DFT results

According to ωB97M-V//ωB97X-D3(BJ), the gas-phase dissociative ionization e⁻ + SiMe2Cl2 → SiMeCl2 + CH3⁺ + 2 e⁻ (remark: not checked against measurements) has a thermochemical threshold at 0 K of 13.79 eV.